ordered AlTe0.5Se0.375S0.125, nanosheet / HSE06@PBE (remark: doubtful) / valence band maximum below the vacuum level 5.63 eV